Calculated properties

The reaction O-H* + O-Si(SiCl3)Cl2* → (O)2Si(SiCl3)Cl* + HCl (later ligand exchange; following O-H* + Si2Cl6 → O-Si(SiCl3)Cl2* + HCl; the grafted Si is bonded to one O of the surface; SiCl3 = trichlorosilyl) on amorphous InGaZnO4 with 6.9 OH per nm² (1.16 nm² cell) was studied in rev-vdW-DF2//r2SCAN+rVV10 (remark: not checked against measurements; may be largely strain; one patch of a glass that a learned potential made), where its energy change of reaction, final state = separated products equals 0.25 eV, its energy change of reaction up to the adsorbed products equals -0.20 eV and its desorption energy E_des (gaseous product) equals 0.45 eV.
Within r2SCAN+rVV10, the etch step (*Si)SiF3 → *SiF + SiF2(g) (SiF2 leaving; once the site has reacted with 2 F2) on Si(110), with one F on each top Si atom (1.25 nm² cell) (remark: so low a frequency is only rough) is found to have a lower bound on the imaginary frequency of the transition state of 169 cm⁻¹.
the SnS monolayer (SnS structure type) (+2% equibiaxial strain, relaxation seeded with a polar structure) was studied in r²SCAN (remark: not checked against measurements), where its lattice period along the armchair axis equals 4.575 Å, its zigzag-direction cell parameter equals 4.025 Å, its thickness t between the top and bottom planes of atoms equals 2.90 Å, its polar metal displacement (armchair direction) equals 0.575 Å, its in-plane polarization P_2D equals 392 pC/m and its Z_eff per metal atom over its polar displacement equals 3.9 e.
Within r²SCAN, Al at the Σ5 (001) twist grain boundary in fcc Rh (one solute atom per 0.72 nm²) (remark: not checked against measurements) is found to have a surface segregation energy from a substitutional site in bulk Rh, solute at its most stable site on either fracture surface (negative if bound) of -0.16 eV.
Within optB88-vdW//rev-vdW-DF2, the reaction H2* + F* → HF* + H* on Ru(0001) precovered with 5.9 I per nm² (periodic surface cell of 1.02 square nanometres) (remark: the same calculation in rev-vdW-DF2 missed its lab check on clean surfaces' barriers; the barrier may be too high, as the path starts above the reactants' lowest state) is found to have an activation energy relative to the separately adsorbed reactants of 0.90 eV, a reverse barrier referenced to the products adsorbed separately of 0.62 eV and a difference in gas-referenced transition-state energy between the covered and clean surfaces (covered − clean) of 0.44 eV.
Within HSE06 on r2SCAN+rVV10 geometries, wurtzite ZnO with 16.7% Mg on the cation sublattice ((0001) film under +3% biaxial strain, one quasirandom Zn₄₀Mg₈O₄₈ supercell, lowest of the unconstrained polarization-reversal paths found, 48 f.u. reversed) (remark: not checked against measurements) is found to have a polarization switching barrier of 48.3 meV per formula unit.
Within optB88-vdW//rev-vdW-DF2, adsorbed CH₃N on N/Ti-terminated TiN(100) (remark: the same calculation in rev-vdW-DF2 missed its lab check) is found to have a formation energy w.r.t. CH₄(g) + NH₃(g) + H₂(g) of 1.13 eV.
Within transition-state theory on optB88-vdW//r2SCAN+rVV10, the reaction O-H* + HfCl4 → O-HfCl3* + HCl on a-HfO₂ (6.7 OH/nm²) (1.19 nm² surface unit cell, gas-phase pressure of 10 Pa) (remark: r2SCAN+rVV10 missed its lab check on sticking probabilities; one patch of a glass that a learned potential made) is found to have an Arrhenius parameter Ea for the rate constant from the adsorbed state at 250 °C of 0.99 eV, a log10 of the surface reaction rate constant relative to the adsorbed state, k in s⁻¹, T = 250 °C of 2.9, a common logarithm of the rate coefficient for the reverse process (per second) at 250 °C of 10.3 and a log10 of the reaction probability at 250 °C of 0.0.
Hᵢ–Mg_Al in corundum (Al₂O₃) (charge +1, spin 1/2, about C1 symmetry, nucleus: Mg with 6 O at 1.89 to 2.22 Å, part of the defect, 3.34 Å from the atom with the most spin) was studied in HSE (remark: this charge is never the stable one; the isotropic part lacks core polarization), where its smallest-magnitude principal value of the ²⁵Mg hyperfine tensor equals 0.16 MHz, its intermediate-magnitude principal value of the ²⁵Mg hyperfine tensor equals -0.17 MHz and its largest-magnitude principal value of the ²⁵Mg hyperfine tensor equals 0.17 MHz.
tetragonal Ta₄N₅ (I4/m, No. 87) (r2SCAN-optimized geometry) was studied in r2SCAN+SOC + Boltzmann transport with a constant relaxation time (remark: the same calculation in r2SCAN missed its lab check on Hall coefficients for a constant mean free path; so anisotropic that a polycrystal's value can lie far from the mean), where its low-field Hall coefficient R0 for H ∥ a at T = 295 K equals -1.38 ×10⁻¹⁰ m³/C, its low-field ordinary Hall coefficient RH at 295 K for B ∥ c equals -7.60 ×10⁻¹⁰ m³/C and its directional mean of the ordinary Hall coefficient for ωcτ ≪ 1 at 295 K (RH < 0 for electrons) equals -3.46 ×10⁻¹⁰ m³/C.
A Si atom (bonded to 1 H at 1.46 Å and 3 O at 1.62 to 1.64 Å; 3.1 Å into the amorphous SiO2 from the interface) in a stack of SiO₂/Si(001) interface was studied in r2SCAN ΔSCF on HSE06 geometries (remark: atoms' shifts narrowly missed their lab check; one small model of the interface; the frozen core made Si's shifts 12% too large in test molecules; includes this model's interface dipole), where its Si 2p binding energy shift relative to the average inside the Si layer equals 3.43 eV.
Interstitial Mo in Mo3Si (Pm-3n) was studied in RPBE + transition-state theory with r2SCAN vibrations (remark: the same calculation in r2SCAN missed its lab check on diffusion in compounds; its lowest form is Mo on Si's site plus Si interstitial), where its log10 of the defect diffusion coefficient in cm²/s at 300 °C equals -10.4.
The point defect Mnᵢ in Ge (minimum-energy configuration at every charge state) was studied in r²SCAN, where its Ω_rel for q = +2 with EF at the valence-band maximum equals 16.2 Å^3, its defect relaxation volume in charge state +2 at EF = E_CBM equals 31.2 Å^3, its change in formation energy per unit tensile biaxial strain in the (001) plane for charge state +2 with the Fermi level at the valence band maximum equals -95 meV/% and its formation energy strain slope, uniaxial tension ∥ [110], q = +2, EF − E_VBM = 0 equals -47 meV/%.
Within CCSD(T)//ωB97X-D3(BJ), F atom loss from gaseous MoHF₅ to form MoHF₄ (remark: not checked against measurements; some of this molecule's thresholds have a large triples correction) is found to have a bond cleavage energy at 0 K of 3.37 eV.
the post-reaction complex of the silylation RhCl₃ + Si₂H₆ → Rh(SiH₃)Cl₂ + SiH₃Cl in the gas phase (calculated as a singlet) was studied in ωB97X-D3(BJ), where its scissile Rh–Cl bond distance equals 3.70 Å, its Rh–Cl Mayer BO (bond cleaved in the reaction) equals 0.03, its bond length d_Si–Si of the cleaving bond equals 3.36 Å, its bond order (Mayer) of the cleaving Si–Si bond equals 0.00, its r_Rh–Si (bond formed during the reaction) equals 2.32 Å and its rhodium-silicon bond order from Mayer analysis for the bond that the reaction forms equals 0.85.
Within PBEsol ΔSCF on r2SCAN+rVV10 geometries, an Al atom (bonded to 2 C and Cl, and to O of the surface) of intact adsorbed AlMe2Cl on dehydrated amorphous SiO₂ with strained, exposed Si sites and 1.4 free OH/nm² (0.69 nm⁻² coverage) (remark: its lab check passed, but had no case like this; one small patch, and a learned potential made the glass; the surface is metastable, as it has a lower form; its calibration, in a metal, may not carry over; at best metastable, as a reacted form is lower) is found to have an EB(Al 2p3/2) (adsorbate-free surface E_vac = 0, calibrated to one experimental line) of 79.64 eV.
Within rev-vdW-DF2, AlH₃Br adsorbed on the W(110) surface is found to have an adsorbate net charge from Bader charge analysis of -0.46 e, a work function shift on adsorption at 1 adsorbate per 1.14 nm² of 0.46 eV and a highest harmonic vibrational frequency of the adsorbate of 1602 cm⁻¹.
a Ge DB backed by three Ge atoms near the Ge(001)/GeO₂ interface, interface model 2 (0.2 Å into the Ge from interface 2, total charge 0, reaction: Ge• + H2 → Ge-H + H) was studied in LC-ωPBE (remark: one path at one site in one model; the released atom ends up bonded, not free; not checked against measurements), where its forward reaction barrier equals 1.24 eV, its activation energy of the reverse reaction equals 1.52 eV and its reaction energy, ΔE equals -0.28 eV.
The point defect Fe_Si in β-Si₃N₄ (P6₃/m, No. 176) (charge 0, spin 2, about Cs symmetry, nucleus: N with 2 Si at 1.73 to 1.74 Å and 1 Fe at 1.81 Å, 1.81 Å from the atom with the most spin) was studied in HSE (remark: the ground state is unsure), where its isotropic ¹⁴N hfcc equals -1.24 MHz, its ¹⁴N anisotropic hyperfine constant b (A∥ = a + 2b) equals -2.47 MHz, its net unpaired spin inside the atomic Voronoi polyhedron equals -0.033 electrons, its site-projected net spin of s character (PAW sphere) equals -0.003 electrons and its PAW-sphere p spin population of the atom equals -0.040 electrons.
dissociative electron attachment to gas-phase InCl₂(OH) yielding Cl⁻ and InCl(OH) was studied in PBE0-D3(BJ)//ωB97X-D3(BJ) (remark: not checked against measurements), where its reaction threshold energy from thermochemistry at 0 K equals 0.12 eV.
a free-standing (001) film of 6 cation layers cut from polar orthorhombic (Pca21) ZrO2 (polar axis c, with 1 × (O replaced by NH) on each face per 27 Å² cell, faces named by its polarization as cut) was studied in r2SCAN+rVV10 (remark: not checked against measurements; the film left that phase as it relaxed, and what it became depends on the search; sensitive to the arrangement of H; the k-mesh can miss a band edge), where its IP of the P+ surface equals 5.52 eV, its ionisation potential at the negatively polarised face equals 5.52 eV, its χ (P⁺ surface) equals 2.43 eV, its E_vac − E_CBM at the negative polar face equals 2.43 eV and its computed band-gap energy (counting any surface states) equals 3.09 eV.
Within HSE06 on r2SCAN geometries, an O atom (bonded to 3 In and 1 Ga; 3.73 Å from the defect) at an O vacancy holding one H (charge +1; as H on metal; the missing O was bonded to 3 In and 1 Ga; nearest metals Ga at 2.0 Å, In at 2.3 Å, In at 2.4 Å, In at 2.5 Å and In at 2.9 Å) in amorphous In-Ga-Zn oxide (In:Ga:Zn = 3:1:1) (remark: such values missed their lab check; a learned potential made the glass) is found to have a ¹⁷O quadrupole coupling constant (C_Q) of 1.85 MHz.
Within ωB97M-V//ωB97X-D3(BJ), the gas-phase dissociation RhMe(CO)3 → RhMe(CO)2 + CO (remark: not checked against measurements) is found to have a bond cleavage energy at 0 K of 1.39 eV.
Within HSE, the point defect N_O in ZnO is found to have a nearest-neighbour N–Zn distance, charge state +1 of 2.01 Å, a magnitude of the N displacement from its lattice site for defect charge +1 of 0.04 Å, a nearest-neighbour N–Zn distance, charge state 0 of 1.96 Å, a magnitude of the N displacement from its lattice site for defect charge 0 of 0.03 Å, a nearest-neighbour N–Zn distance, charge state -1 of 1.91 Å and a magnitude of the N displacement from its lattice site for defect charge -1 of 0.00 Å.